{"formula": "VSn2", "sg": "Fddd", "xc": "r2SCAN", "first-neighbor distance r(V–V) [Å]": 2.77, "distance between the nearest vanadium and tin atoms [Å]": 2.81}
{"formula": "Sr2NI", "sg": "R-3m", "xc": "r²SCAN+rVV10", "distance between the nearest strontium and nitrogen atoms [Å]": 2.65, "distance between the nearest strontium and iodine atoms [Å]": 3.43}
{"formula": "BaSrAs6", "sg": "Cm", "xc": "r²SCAN+rVV10", "first-neighbor distance r(As–As) [Å]": 2.44, "distance between the nearest strontium and arsenic atoms [Å]": 3.16, "distance between the nearest barium and arsenic atoms [Å]": 3.22}
{"formula": "TiWO4", "sg": "Cmmm", "xc": "r²SCAN+U", "distance between the nearest titanium and oxygen atoms [Å]": 1.95, "distance between the nearest tungsten and oxygen atoms [Å]": 2.00}
{"formula": "Cu2AlCrO4", "sg": "P-3m1", "xc": "r²SCAN+U", "distance between the nearest copper and oxygen atoms [Å]": 1.84, "distance between the nearest aluminum and oxygen atoms [Å]": 1.92, "distance between the nearest chromium and oxygen atoms [Å]": 1.97}
{"formula": "BaZn3V2O8(OH)2", "sg": "R-3m", "xc": "r2SCAN", "distance between the nearest oxygen and hydrogen atoms [Å]": 1.00, "distance between the nearest vanadium and oxygen atoms [Å]": 1.67, "distance between the nearest zinc and oxygen atoms [Å]": 1.94, "distance between the nearest barium and oxygen atoms [Å]": 2.82}
{"formula": "Ca3SiO4Br2", "sg": "P-1", "xc": "r2SCAN", "distance between the nearest silicon and oxygen atoms [Å]": 1.62, "distance between the nearest calcium and oxygen atoms [Å]": 2.23, "distance between the nearest calcium and bromine atoms [Å]": 3.03}
{"formula": "MgTiN2", "sg": "Pnma", "xc": "r2SCAN", "distance between the nearest titanium and nitrogen atoms [Å]": 1.92, "distance between the nearest magnesium and nitrogen atoms [Å]": 2.10}
{"formula": "MnBO3", "sg": "C2/c", "xc": "r²SCAN+U", "distance between the nearest boron and oxygen atoms [Å]": 1.37, "distance between the nearest manganese and oxygen atoms [Å]": 1.92}
{"formula": "Na2PdO3", "sg": "C2/m", "xc": "r2SCAN", "distance between the nearest palladium and oxygen atoms [Å]": 2.04, "distance between the nearest sodium and oxygen atoms [Å]": 2.24}
{"formula": "Ba2MgO3", "sg": "C2/c", "xc": "r2SCAN", "distance between the nearest magnesium and oxygen atoms [Å]": 1.94, "distance between the nearest barium and oxygen atoms [Å]": 2.63}
{"formula": "MoO2(HPO4)·H2O", "sg": "P21/m", "xc": "r²SCAN+rVV10", "distance between the nearest hydrogen and oxygen atoms [Å]": 0.97, "distance between the nearest phosphorus and oxygen atoms [Å]": 1.50, "distance between the nearest molybdenum and oxygen atoms [Å]": 1.69}
{"formula": "Ba3MgRhO6", "sg": "R-3c", "xc": "r2SCAN", "distance between the nearest rhodium and oxygen atoms [Å]": 2.03, "distance between the nearest magnesium and oxygen atoms [Å]": 2.18, "distance between the nearest barium and oxygen atoms [Å]": 2.64}
{"formula": "Rb2AgIrCl6", "sg": "Fm-3m", "xc": "r²SCAN+rVV10", "distance between the nearest iridium and chlorine atoms [Å]": 2.36, "distance between the nearest silver and chlorine atoms [Å]": 2.64, "distance between the nearest rubidium and chlorine atoms [Å]": 3.54}
{"formula": "AgAlTe2", "sg": "Pmn21", "xc": "r²SCAN+rVV10", "distance between the nearest aluminum and tellurium atoms [Å]": 2.51, "distance between the nearest silver and tellurium atoms [Å]": 2.73}
{"formula": "LaIrO3", "sg": "Pnma", "xc": "r2SCAN", "distance between the nearest iridium and oxygen atoms [Å]": 2.07, "distance between the nearest lanthanum and oxygen atoms [Å]": 2.35}
{"formula": "CuCr2Te4", "sg": "Fd-3m", "xc": "r²SCAN+rVV10", "distance between the nearest copper and tellurium atoms [Å]": 2.53, "distance between the nearest chromium and tellurium atoms [Å]": 2.72}
{"formula": "FeZr6Cl15", "sg": "Im-3m", "xc": "r²SCAN+rVV10", "distance between the nearest iron and zirconium atoms [Å]": 2.44, "distance between the nearest zirconium and chlorine atoms [Å]": 2.54}
{"formula": "Gd4Mo4O11", "sg": "Pbam", "xc": "r²SCAN+U", "distance between the nearest molybdenum and oxygen atoms [Å]": 2.03, "distance between the nearest gadolinium and oxygen atoms [Å]": 2.28}
{"formula": "bilayer Ruddlesden-Popper Sr3Mo2O7", "xc": "r2SCAN", "distance between the nearest molybdenum and oxygen atoms [Å]": 1.98, "distance between the nearest strontium and oxygen atoms [Å]": 2.43}
{"formula": "CsNiI3", "sg": "P63/mmc", "xc": "r²SCAN+U+rVV10", "distance between the nearest nickel and iodine atoms [Å]": 2.78, "distance between the nearest cesium and iodine atoms [Å]": 3.99}
{"formula": "BaTi(AsO4)2", "sg": "C2/m", "xc": "r2SCAN", "distance between the nearest arsenic and oxygen atoms [Å]": 1.66, "distance between the nearest titanium and oxygen atoms [Å]": 1.90, "distance between the nearest barium and oxygen atoms [Å]": 2.77}
{"formula": "Sm2MnTiO6", "sg": "P21/c", "xc": "r²SCAN+U", "distance between the nearest titanium and oxygen atoms [Å]": 1.96, "distance between the nearest manganese and oxygen atoms [Å]": 2.15, "distance between the nearest samarium and oxygen atoms [Å]": 2.29}
{"formula": "InGa2N3", "sg": "Cc", "xc": "r2SCAN", "distance between the nearest gallium and nitrogen atoms [Å]": 1.94, "distance between the nearest indium and nitrogen atoms [Å]": 2.13}